Simulation summary

With PBEsol, we obtain for monoclinic La5Nb2O12 [C2/m, monoclinic] a lowest optical phonon at the zone centre (negative if imaginary) of 85.95 cm⁻¹.

Calculations on rhombohedral Au3InSnBi [R3, rhombohedral] with HSE06 yield a lowest optical phonon at the zone centre (negative if imaginary) of 29.92 cm⁻¹.

With PBEsol, we obtain for cubic WIrGe [F-43m, cubic] a lowest optical phonon at the zone centre (negative if imaginary) of 179.5 cm⁻¹, an electron-phonon coupling constant λ of 0.677 and an electrons' mean free path at 300 K of 3.165 nm.

With PBEsol, we obtain for cubic NaMoTl2F6 [Fm-3m, cubic] (+2% biaxial strain in the (111) plane) a lowest optical phonon at the zone centre (negative if imaginary) of -46.99 cm⁻¹.

With PBEsol, we obtain for tetragonal FeRh3Al2 [P4/mmm, tetragonal] (+1.5% uniaxial strain along [100]) a lowest optical phonon at the zone centre (negative if imaginary) of 117.1 cm⁻¹.

With PBEsol, we obtain for monoclinic AlGaSb2O8 [P2, monoclinic] (-0.5% biaxial strain in the (001) plane) a lowest optical phonon at the zone centre (negative if imaginary) of 167.9 cm⁻¹, a mean electronic relative permittivity of 4.440 and a long-wavelength refractive index (mean over directions) of 2.107.

With r2SCAN, we obtain for tetragonal Ti3Zn2Ga [P4/mmm, tetragonal] (+1.5% biaxial strain in the (001) plane) a lowest optical phonon at the zone centre (negative if imaginary) of 108.8 cm⁻¹.

With PBEsol, we obtain for Mg3BN3 [P4/mmm] (at 12 GPa) a lowest optical phonon at the zone centre (negative if imaginary) of 142.4 cm⁻¹.

With PET-OMat-S (machine-learned potential), we obtain for HfCuSi2 [P4/nmm] (-1.2% biaxial strain in the (001) plane) a lowest optical phonon at the zone centre (negative if imaginary) of 101.5 cm⁻¹.

With PBEsol, we obtain for rhombohedral YOH [R-3m, rhombohedral] a lowest optical phonon at the zone centre (negative if imaginary) of 130.9 cm⁻¹, a mean electronic relative permittivity of 4.839, a long-wavelength refractive index (mean over directions) of 2.200 and a birefringence (extraordinary less ordinary index) of -0.071.

Calculations on Y2ZrScP2 [Immm] (+1.6% biaxial strain in the (001) plane, other dimensions held) with PET-OMAD-S (machine-learned potential) yield a lowest optical phonon at the zone centre (negative if imaginary) of 126.2 cm⁻¹.

Calculations on rhombohedral Au2CuSn [R3m, rhombohedral] (-1.5% biaxial strain in the (10-10) plane) with SevenNet-0 (machine-learned potential) yield a lowest optical phonon at the zone centre (negative if imaginary) of 55.19 cm⁻¹.

With MACE-MPA-0 (machine-learned potential), we obtain for Zr2Al [I4/mcm] a lowest optical phonon at the zone centre (negative if imaginary) of 48.40 cm⁻¹.

Calculations on tetragonal ZrGeO4 (zirconium germanate) [I41/a, tetragonal] (+4.5% biaxial strain in the (001) plane) with r2SCAN yield a lowest optical phonon at the zone centre (negative if imaginary) of 169.8 cm⁻¹, a mean electronic relative permittivity of 4.687, a long-wavelength refractive index (mean over directions) of 2.165 and a birefringence (extraordinary less ordinary index) of -0.063.

With r2SCAN, we obtain for rhombohedral CdSnPAs [R3m, rhombohedral] (remark: metallic, and in good metals electrons carry most of the heat; the lattice part leaves out scattering by electrons, so may be too high) a lowest optical phonon at the zone centre (negative if imaginary) of 47.81 cm⁻¹, a mean lattice thermal conductivity at 300 K of 11.22 W/(m K), a lattice thermal conductivity across the c axis at 300 K of 13.30 W/(m K), a lattice thermal conductivity along the c axis at 300 K of 7.075 W/(m K) and a mean lattice thermal conductivity at 300 K with a single isotope of each element of 11.55 W/(m K).

With SevenNet-l3i5 (machine-learned potential), we obtain for tetragonal NaCuC2 [P4/mmm, tetragonal] a lowest optical phonon at the zone centre (negative if imaginary) of 70.90 cm⁻¹.

With HISS, we obtain for tetragonal HfZr2Ni [P4/mmm, tetragonal] (on the lattice of HfZr2Pd) a lowest optical phonon at the zone centre (negative if imaginary) of 84.81 cm⁻¹.

With EAM (force field), we obtain for trigonal PtAu2 [P-3m1, trigonal] a lowest optical phonon at the zone centre (negative if imaginary) of 39.14 cm⁻¹.

With r2SCAN, we obtain for trigonal HgZn3Se2Te2 [P3m1, trigonal] a lowest optical phonon at the zone centre (negative if imaginary) of 20.94 cm⁻¹.

Calculations on Cs2NaAlF6 [Fm-3m] with HSE06 yield a lowest optical phonon at the zone centre (negative if imaginary) of 81.64 cm⁻¹.

Calculations on rhombohedral Sr2AgCu [R3m, rhombohedral] with MACE-MPA-0 (machine-learned potential) yield a lowest optical phonon at the zone centre (negative if imaginary) of 71.66 cm⁻¹.

Calculations on tetragonal Sc2RuNi [P4/mmm, tetragonal] with PBEsol yield a lowest optical phonon at the zone centre (negative if imaginary) of 143.7 cm⁻¹, a resistivity from phonons at 300 K (in the basal plane) of 8.494 μΩ cm, a resistivity from phonons at 300 K (along c) of 4.594 μΩ cm, an electron-phonon coupling constant λ of 0.112 and an electrons' mean free path at 300 K of 25.64 nm.

With PBEsol, we obtain for M'-yttrium tantalate a lowest optical phonon at the zone centre (negative if imaginary) of 118.7 cm⁻¹, a mean lattice thermal conductivity at 300 K of 6.336 W/(m K) and a mean lattice thermal conductivity at 300 K with a single isotope of each element of 6.339 W/(m K).

With vdW-DF2, we obtain for orthorhombic InGaPSb [Pmm2, orthorhombic] (+3% uniaxial strain along [100]) a lowest optical phonon at the zone centre (negative if imaginary) of 31.65 cm⁻¹.

Calculations on ScAlN2 [R-3m] with PBEsol yield a lowest optical phonon at the zone centre (negative if imaginary) of 217.2 cm⁻¹, a mean electronic relative permittivity of 8.046, a long-wavelength refractive index (mean over directions) of 2.837 and a birefringence (extraordinary less ordinary index) of -0.026.

With PBEsol, we obtain for tetragonal MoRu3Ge2 [P4/mmm, tetragonal] a lowest optical phonon at the zone centre (negative if imaginary) of 101.0 cm⁻¹.

Calculations on cubic PdCu4Bi [F-43m, cubic] with r2SCAN yield a lowest optical phonon at the zone centre (negative if imaginary) of 68.83 cm⁻¹.

Calculations on Ti3WPd2 [Cmmm] (at 1.5 GPa) with r2SCAN yield a lowest optical phonon at the zone centre (negative if imaginary) of 98.77 cm⁻¹.

Calculations on triclinic AlPS3Se [P1, triclinic] (+1.6% biaxial strain in the (001) plane) with PBEsol yield a lowest optical phonon at the zone centre (negative if imaginary) of 75.28 cm⁻¹, a mean electronic relative permittivity of 5.777 and a long-wavelength refractive index (mean over directions) of 2.404.

Calculations on tetragonal Y2Ag3 [I4/mmm, tetragonal] (on the lattice of Sc2Ag3) with SevenNet-0 (machine-learned potential) yield a lowest optical phonon at the zone centre (negative if imaginary) of 91.94 cm⁻¹.

With SevenNet-l3i5 (machine-learned potential), we obtain for tetragonal LiAgGa2S4 [I-42m, tetragonal] a lowest optical phonon at the zone centre (negative if imaginary) of 62.15 cm⁻¹.

Calculations on tetragonal Nb3TiRh2 [P4mm, tetragonal] (on the lattice of Hf3TiRh2) with PET-OMat-S (machine-learned potential) yield a lowest optical phonon at the zone centre (negative if imaginary) of 45.36 cm⁻¹.